DFT results

With DFT (PBEsol), we obtain for the (010) surface of Hf3Zr3SiC2N3 [Cm] (5.0 Å film) a surface formation energy of 3.36 J/m2.

With MACE-MPA-0 (machine-learned potential), we obtain for the (11-20) surface of InAl2P2As [P3m1] (10.0 Å film) a surface formation energy of 0.64 J/m2.

Calculations on the (11-20) face of AgBiS2 (silver bismuth disulfide) [R-3m] (8.3 Å film) with DFT (PBEsol) yield a surface formation energy of 0.23 J/m2.

With DFT (PBEsol), we obtain for the (010) surface of Sc4AlN5 [Immm] (6.6 Å film) a surface formation energy of 1.27 J/m2.

With MACE-MPA-0 (machine-learned potential), we obtain for the (001) surface of ReCoSi2 [P21] (9.3 Å film) a surface formation energy of 2.50 J/m2.

Calculations on the (1 0 0) face of ThAgPO [P4/nmm] (4.0 Å film) with r2SCAN meta-GGA yield a surface formation energy of 1.17 J/m2.

Calculations on the (0 1 0) face of CdHg4ZnSe6 [Cm] (19.2 Å film) with DFT (PBEsol) yield a surface formation energy of 0.21 J/m2.

With PET-OMat-S+D3(BJ) (machine-learned potential), we obtain for the (1 1 0) face of sphalerite-type cadmium selenide (8.8 Å film) a surface formation energy of 0.44 J/m2.

Calculations on the (0 1 0) face of lautite (CuAsS) (3.8 Å film) with MACE-MPA-0 (machine-learned potential) yield a surface formation energy of 0.28 J/m2.

With r2SCAN meta-GGA, we obtain for the (1 0 0) face of PtNiAl2 [I4/mmm] (6.2 Å film) a surface formation energy of 1.49 J/m2.

With r2SCAN meta-GGA, we obtain for the (11-20) surface of AlBAs2 [R3m] (7.4 Å film) (remark: doubtful: it includes the strain energy of another functional's geometry) a surface formation energy of 0.66 J/m2.

With r2SCAN meta-GGA, we obtain for the (1 1 0) face of Heusler-type trimanganese silicide (6.0 Å film) (remark: doubtful: it includes the strain energy of another functional's geometry) a surface formation energy of 2.01 J/m2.

Calculations on the (11-20) face of TaP (tantalum phosphide) [P-6m2] (6.6 Å film) with PET-OMat-S (machine-learned potential) yield a surface formation energy of 2.35 J/m2.

With EAM (force field), we obtain for the (1 1 1) face of L12 AuPd3 [Pm-3m] (11.3 Å film) a surface formation energy of 1.36 J/m2.

Calculations on the (10-10) face of Ti (titanium) [P6/mmm] (6.6 Å film) with SevenNet-l3i5 (machine-learned potential) yield a surface formation energy of 1.73 J/m2. In the lab, Ti (P63/mmc) shows a mean surface energy of 1.7 J/m².

Calculations on the (010) surface of WMo [Cmmm] (6.8 Å film) with MACE-MPA-0 (machine-learned potential) yield a surface formation energy of 3.05 J/m2.

With DFT (PBEsol), we obtain for the (0 0 1) face of arsenopyrite-type RuSbTe [P21/c] (9.1 Å film) a surface formation energy of 1.00 J/m2.

With DFT (PBE), we obtain for the (11-20) face of Al2PAs [P3m1] (5.9 Å film) a surface formation energy of 0.76 J/m2.

Calculations on the (1 0 0) face of HInO2 [Pmn21] (9.9 Å film) with r2SCAN meta-GGA (remark: doubtful: it includes the strain energy of another functional's geometry) yield a surface formation energy of 1.37 J/m2.

Calculations on the (1 0 0) face of MnRuP2 [Pmn21] (8.9 Å film) with DFT (PBE) (remark: doubtful: it includes the strain energy of another functional's geometry) yield a surface formation energy of 1.84 J/m2.

Calculations on the (11-20) face of InBSb2 [P3m1] (8.1 Å film) with DFT-LDA (remark: doubtful: it includes the strain energy of another functional's geometry) yield a surface formation energy of 0.31 J/m2.

Calculations on the (10-10) surface of TaN [P-62m] (10.6 Å film) with MACE-MPA-0 (machine-learned potential) yield a surface formation energy of 2.67 J/m2.

With PBE+D3(BJ), we obtain for the (1 1 1) face of cubic silver(I) oxide [Pn-3m] (5.4 Å film) (remark: doubtful: it includes the strain energy of another functional's geometry) a surface formation energy of 0.75 J/m2.

With r2SCAN meta-GGA, we obtain for the (11-20) surface of Ga5P2As3 [R3m] (7.9 Å film) a surface formation energy of 0.76 J/m2.

With WC, we obtain for the (11-20) face of TiSiC2 [R3m] (9.6 Å film) (remark: doubtful: it includes the strain energy of another functional's geometry) a surface formation energy of 2.06 J/m2.

Calculations on the (0 1 0) face of AgAu2 [Immm] (6.1 Å film) with EAM (force field) yield a surface formation energy of 1.04 J/m2.

Calculations on the (001) surface of MnGe [P213] (7.0 Å film) with MACE-MPA-0 (machine-learned potential) yield a surface formation energy of 1.22 J/m2.

Calculations on the (1 1 0) face of Li2PdAl [F-43m] (8.6 Å film) with DFT (PBE) yield a surface formation energy of 1.00 J/m2.

Calculations on the (1 0 0) face of LiFeAs (lithium iron arsenide) [P4/nmm] (3.7 Å film) with SevenNet-l3i5 (machine-learned potential) yield a surface formation energy of 1.01 J/m2.

Calculations on the (100) surface of AgCu2Sn [Pmmn] (4.4 Å film) with PW91 (remark: doubtful: it includes the strain energy of another functional's geometry) yield a surface formation energy of 0.81 J/m2.

Calculations on the (11-20) face of ZnGeN2 (zinc germanium nitride) [P3m1] (7.9 Å film) with DFT (PBE) (remark: doubtful: it includes the strain energy of another functional's geometry) yield a surface formation energy of 1.07 J/m2.

With DFT (PBEsol), we obtain for the (11-20) face of ZrWC2 [P-6m2] (6.1 Å film) a surface formation energy of 2.67 J/m2.